DFT results

K2SbF6 (space group #136)
functional: r²SCAN shifted to the HSE06 gap
n⊥c (λ = 589 nm): 1.38
index of refraction along c at a wavelength of 589 nm: 1.41

Rb2TaSeCl5 (space group #107)
functional: r²SCAN+rVV10 shifted to the HSE06 gap
n⊥c (λ = 589 nm): 1.95
index of refraction along c at a wavelength of 589 nm: 2.30

CdF4 (space group C2/m)
functional: r²SCAN+rVV10 shifted to the HSE06 gap
refractive index at 589 nm for light polarized at 55° to a: 1.45
refractive index nb at 589 nm: 1.48
n at 589 nm along the indicatrix axis 33° from the crystallographic c axis: 1.81

BeGaVO4 (space group #63)
functional: r²SCAN+U shifted to the HSE06 gap
refractive index na at 589 nm: 1.91
refractive index nb at 589 nm: 2.07
index of refraction along c at a wavelength of 589 nm: 1.98

Tl2PdPt3S6 (space group P-3m1)
functional: r²SCAN shifted to the HSE06 gap
n⊥c (λ = 589 nm): 2.68
index of refraction along c at a wavelength of 589 nm: 2.71

bismuth magnesium titanate (space group #146)
functional: r²SCAN shifted to the HSE06 gap + spin-orbit coupling
n⊥c (λ = 589 nm): 2.56
index of refraction along c at a wavelength of 589 nm: 2.42

GeF3 (space group #148)
functional: r²SCAN shifted to the HSE06 gap
n⊥c (λ = 589 nm): 1.62
index of refraction along c at a wavelength of 589 nm: 1.63

K2GeSeS2 (space group #12)
functional: r²SCAN+rVV10 shifted to the HSE06 gap
refractive index nb at 589 nm: 1.99
refractive index at 589 nm nearly normal to the bc plane: 2.10
n at 589 nm along the indicatrix axis 8° from the crystallographic c axis: 2.19

NiNbO4 (space group #109)
functional: r²SCAN+U shifted to the HSE06 gap
n⊥c (λ = 589 nm): 3.62
index of refraction along c at a wavelength of 589 nm: 3.85

glycine silver nitrate (space group #4)
functional: r²SCAN+rVV10 shifted to the HSE06 gap
refractive index nb at 589 nm: 1.70
n (λ = 589 nm, E nearly ⊥ ab): 1.72
refractive index at 589 nm for light polarized at 9° to a: 1.85

BaHgGeSe4 (space group #40)
functional: r²SCAN+rVV10 shifted to the HSE06 gap
refractive index na at 589 nm: 2.65
refractive index nb at 589 nm: 2.70
index of refraction along c at a wavelength of 589 nm: 2.92

chromium(II) hydrazinium sulfate (space group #2)
functional: r²SCAN+rVV10 shifted to the HSE06 gap
n at 589 nm along the indicatrix axis 21° from the crystallographic c axis: 1.60
index of refraction at 589 nm along a principal axis tilted 31° from b: 1.61
refractive index at 589 nm for light polarized at 25° to a: 1.62

Rb2UCl5 (space group #62)
functional: r²SCAN+U shifted to the HSE06 gap
refractive index na at 589 nm: 1.74
refractive index nb at 589 nm: 1.77
index of refraction along c at a wavelength of 589 nm: 1.75

claudetite (arsenic trioxide)
functional: r²SCAN+rVV10 shifted to the HSE06 gap
n at 589 nm along the indicatrix axis 38° from the crystallographic c axis: 1.98
refractive index nb at 589 nm: 2.06
refractive index at 589 nm for light polarized at 12° to a: 2.08
measured: refractive index 1.92 (claudetite)

NaTlCaCl4 (space group Imma)
functional: r²SCAN shifted to the HSE06 gap + spin-orbit coupling
refractive index na at 589 nm: 1.81
refractive index nb at 589 nm: 1.78
index of refraction along c at a wavelength of 589 nm: 1.79

maricite sodium iron phosphate
functional: r²SCAN+U shifted to the HSE06 gap
refractive index na at 589 nm: 1.71
refractive index nb at 589 nm: 1.71
index of refraction along c at a wavelength of 589 nm: 1.72
measured: refractive index 1.695 (maricite, at 589 nm)

Rb5LiNiSi2O8 (space group #15)
functional: r²SCAN+U shifted to the HSE06 gap
refractive index nb at 589 nm: 1.60
n at 589 nm along the indicatrix axis 31° from the crystallographic c axis: 1.61
refractive index at 589 nm for light polarized at 43° to a: 1.66

Sr3TiV2O9 (space group C2)
functional: r²SCAN+U shifted to the HSE06 gap
refractive index at 589 nm for light polarized at 15° to a: 2.48
refractive index nb at 589 nm: 2.55
n at 589 nm along the indicatrix axis 16° from the crystallographic c axis: 2.59

GaAlTeS (space group #156)
functional: r²SCAN shifted to the HSE06 gap + spin-orbit coupling
n⊥c (λ = 589 nm): 3.01
index of refraction along c at a wavelength of 589 nm: 2.88

C26H22O10 (space group #2)
functional: r²SCAN+rVV10 shifted to the HSE06 gap
index of refraction at 589 nm along a principal axis tilted 53° from b: 1.66
n at 589 nm along the indicatrix axis 40° from the crystallographic c axis: 1.77
index of refraction at 589 nm along a principal axis tilted 37° from b: 1.89

TlTmIn2Cl6 (space group #148)
functional: r²SCAN+rVV10 shifted to the HSE06 gap
n⊥c (λ = 589 nm): 2.03
index of refraction along c at a wavelength of 589 nm: 2.07

SrCa2WO6 (space group R3)
functional: r²SCAN shifted to the HSE06 gap
n⊥c (λ = 589 nm): 2.00
index of refraction along c at a wavelength of 589 nm: 1.98

CuMg2Co3O8 (space group #160)
functional: r²SCAN+U shifted to the HSE06 gap
n⊥c (λ = 589 nm): 1.48
index of refraction along c at a wavelength of 589 nm: 1.99

CaAl6(SO4)4(OH)12 (space group R-3m)
functional: r²SCAN+rVV10 shifted to the HSE06 gap
n⊥c (λ = 589 nm): 1.60
index of refraction along c at a wavelength of 589 nm: 1.61

Ba5Sn2Te2 (space group #64)
functional: r²SCAN+rVV10 shifted to the HSE06 gap
refractive index na at 589 nm: 3.37
refractive index nb at 589 nm: 3.60
index of refraction along c at a wavelength of 589 nm: 3.51

Rb2GdTmS4 (space group #164)
functional: r²SCAN+rVV10 shifted to the HSE06 gap
n⊥c (λ = 589 nm): 2.30
index of refraction along c at a wavelength of 589 nm: 2.19

Hg2RhF8 (space group #2)
functional: r²SCAN shifted to the HSE06 gap
index of refraction at 589 nm along a principal axis tilted 41° from b: 1.77
n at 589 nm along the indicatrix axis 37° from the crystallographic c axis: 1.91
refractive index at 589 nm for light polarized at 12° to a: 2.06

Rb3PuBr7 (space group #8)
functional: r²SCAN+rVV10 shifted to the HSE06 gap
refractive index at 589 nm for light polarized at 42° to a: 1.86
refractive index nb at 589 nm: 1.94
n at 589 nm along the indicatrix axis 22° from the crystallographic c axis: 2.07

ScV3O9 (space group #15)
functional: r²SCAN shifted to the HSE06 gap
refractive index nb at 589 nm: 2.02
n at 589 nm along the indicatrix axis 20° from the crystallographic c axis: 2.04
refractive index at 589 nm for light polarized at 56° to a: 2.05

FeGaTeO6 (space group #163)
functional: r²SCAN+U shifted to the HSE06 gap
n⊥c (λ = 589 nm): 2.15
index of refraction along c at a wavelength of 589 nm: 2.14

TlBaMnCl5 (space group C2/c)
functional: r²SCAN+U+rVV10 shifted to the HSE06 gap
n at 589 nm along the indicatrix axis 7° from the crystallographic c axis: 1.72
refractive index at 589 nm nearly normal to the bc plane: 1.75
refractive index nb at 589 nm: 1.78

SrCa2SnBr8 (space group #10)
functional: r²SCAN+rVV10 shifted to the HSE06 gap
refractive index at 589 nm for light polarized at 45° to a: 1.96
n at 589 nm along the indicatrix axis 45° from the crystallographic c axis: 1.97
refractive index nb at 589 nm: 1.99